In4AlP3Sb2 (space group Imm2, orthorhombic), under 4 GPa / DFT (PBEsol) (remark: without LO-TO splitting) / top zone-centre optical mode 397 cm^-1
MgIn2PbCl6 (space group R3, rhombohedral) / r2SCAN meta-GGA (remark: without LO-TO splitting) / top zone-centre optical mode 265 cm^-1
Li2LaGaO4 (space group I-42m, tetragonal), with the lattice vectors of Li2LaAlO4 / r2SCAN+D3(BJ)-ATM (remark: without LO-TO splitting) / top zone-centre optical mode 648 cm^-1
Ba2SrCu3O6 (space group C2/m), +2.4% biaxial strain in the (100) plane, other dimensions held / DFT (PBEsol) (remark: without LO-TO splitting) / top zone-centre optical mode 395 cm^-1
GeSi2 (space group I41/amd, tetragonal), +1% axial strain in the [100] direction / DFT (PBEsol) (remark: without LO-TO splitting) / top zone-centre optical mode 482 cm^-1
TiVW2 (space group Cmmm, orthorhombic) / MACE-MPA-0 (machine-learned potential) (remark: without LO-TO splitting) / top zone-centre optical mode 254 cm^-1
SiF4 (space group I-43m), at 6 GPa / HSE06+D3 (remark: without LO-TO splitting) / top zone-centre optical mode 992 cm^-1
ScPdCuSn (space group F-43m, cubic) / PET-MAD-S 1.6 (machine-learned potential) (remark: without LO-TO splitting) / top zone-centre optical mode 209 cm^-1
Mg4TaNbN6 (space group Cm), +2.4% biaxial strain in the (100) plane, other dimensions held / DFT (PBEsol) (remark: without LO-TO splitting) / top zone-centre optical mode 816 cm^-1
In2PAs (space group P3m1, trigonal) / GFN1-xTB (tight binding) (remark: without LO-TO splitting) / top zone-centre optical mode 342 cm^-1
BaCaPd (space group P21/m, monoclinic), with the lattice vectors of BaCaNi / r2SCAN meta-GGA (remark: without LO-TO splitting) / top zone-centre optical mode 181 cm^-1
ScHgGaAl (space group Pmmm, orthorhombic) / SevenNet-l3i5 (machine-learned potential) (remark: without LO-TO splitting) / top zone-centre optical mode 210 cm^-1
SrLu2S2H4 (space group I4/mmm), +1% uniaxial strain along [100] / r2SCAN meta-GGA (remark: without LO-TO splitting) / top zone-centre optical mode 1131 cm^-1
MgTa2Ti (space group P4/mmm, tetragonal) / HISS+SOC (remark: without LO-TO splitting) / top zone-centre optical mode 272 cm^-1
YZn2AlSi (space group Imm2) / HSE06 hybrid DFT (remark: without LO-TO splitting) / top zone-centre optical mode 375 cm^-1
SrYAl4 (space group F-43m, cubic) / DFT-LDA (remark: without LO-TO splitting) / top zone-centre optical mode 364 cm^-1
Ag2P2O7 (space group C2/m, monoclinic) / r2SCAN meta-GGA (remark: doubtful: the result may have an error that comes from the set-up or the analysis; without LO-TO splitting) / top zone-centre optical mode 1111 cm^-1
Heusler Co2FeIn (space group Fm-3m) / SevenNet-0 (machine-learned potential) (remark: without LO-TO splitting) / top zone-centre optical mode 214 cm^-1
In3AlAs2Sb2 (space group P3m1, trigonal) / r2SCAN meta-GGA (remark: without LO-TO splitting) / top zone-centre optical mode 339 cm^-1
ZrMoSi2 (space group P21/m, monoclinic) / DFT (PBEsol) (remark: without LO-TO splitting) / top zone-centre optical mode 438 cm^-1
WV2 (space group Fd-3m, cubic) / HSE06 hybrid DFT (remark: without LO-TO splitting) / top zone-centre optical mode 467 cm^-1
SnSi7 (space group Cm, monoclinic) / HSE06 hybrid DFT (remark: without LO-TO splitting) / top zone-centre optical mode 516 cm^-1
MgZn3STe3 (space group Amm2, orthorhombic) / DFT (PBEsol) (remark: without LO-TO splitting) / top zone-centre optical mode 309 cm^-1
Ba2SnO4 (space group Pbam, orthorhombic), with the lattice vectors of Ba2PtO4 / HSE12 (remark: without LO-TO splitting) / top zone-centre optical mode 620 cm^-1